First-principles data

r2SCAN meta-GGA gives the (0 0 1) facet of tetragonal Ag3Te2 [#113] (20.5-Å-thick slab) a mean nearest-neighbour distance of 2.816 Å, a geometric slab thickness excluding atomic radii of 18.57 Å and a minimum interatomic distance of 2.746 Å. HSE06 hybrid DFT predicts that the (1 0 0) facet of monoclinic Zr3Nb2N5 [#12] (13.8-Å-thick slab) (remark: doubtful: it includes the strain energy of another functional's geometry) has a surface energy σ of 2.56 J/m². DFT-LDA gives trigonal Np2TaRh9 [#164] a mean atomic volume of 14.7 A^3/atom. rMS-RPBEl gives the (101) surface of MgZr2Ir3 [P4/mmm] (12.4 Å film) a computed electronic band gap of 0.00 eV. DFT (PBEsol) predicts that the (0 0 1) facet of tetragonal Rb2CdF4 [#139] (13.8-Å-thick slab) has a surface energy σ of 0.20 J/m². HSE06 hybrid DFT gives a phosphorus atom occupying a sulfur lattice site (P_S) (site 1 of 3) in a sheet of ordered ZrS1.5Se0.5 (1 in every 18 substituted) (remark: doubtful: it includes the strain energy of another functional's geometry) a ΔE_sub of 3.02 eV. DFT (PBEsol) gives Zr5C3Sn2 [C2/m] a DOS near EF (about ±0.4 eV) of 0.297 states/eV per atom. HSE06 hybrid DFT predicts that a tungsten atom occupying a silicon lattice site (W_Si) (site 1 of 3) in HP2-SiS2 (1 in every 12 substituted) has a computed maximum gap around the Fermi energy of 1.924 eV, a computed HOMO-LUMO gap of 1.924 eV and a net spin magnetisation per cell of 2 μB. r2SCAN meta-GGA predicts that MnCuIn2 [P4/mmm] has a magnetization M of 0.87 μB per atom. rigid-ion Morse (force field) predicts that monoclinic Mg2ZrO4 [#12] (remark: without LO-TO splitting) has a top zone-centre optical mode of 808 1/cm. HSE06 hybrid DFT gives the (0 0 1) facet of orthorhombic YAgSi [#62] (11.9-Å-thick slab) a work function of 2.79 eV. r2SCAN meta-GGA predicts that HfTaCrN3 [C2/m] has a DOS near EF (about ±0.4 eV) of 0.394 states/eV per atom, a spin polarization around the Fermi energy of 21.44 % and a maximum local spin moment of 2.835 μB. TM predicts that the (11-20) facet of rhombohedral KTiS2 [#160] (5.3-Å-thick slab) has a DOS near EF (about ±0.2 eV) of 0.361 states/eV per atom. r2SCAN meta-GGA gives triclinic ordered GaAlSTe1.5Se0.5 [#1] a directional harmonic mean hole mass ⟨1/mh*⟩⁻¹ of 0.540 m_e, a modulus of rigidity (Hill average) of 19.32 GPa, an aggregate Young's modulus Y (VRH) of 47.20 GPa, a ΔE_mix vs. Cc GaAlSSe2 and Cc GaAlSTe2 of 11.21 meV atom⁻¹, a νH of 0.222 and a longitudinal sound speed in the polycrystalline material of 3.566 km s⁻¹. MS-B86bl gives trigonal Ti3Pd4In2 [#164] (remark: doubtful: it includes the strain energy of another functional's geometry) an E_f of -0.59 eV atom⁻¹. r2SCAN+rVV10 predicts that the (110) surface of NbPdSi [Pnma] (6.5 Å film) has a DOS near EF (about ±0.2 eV) of 0.661 states/eV per atom.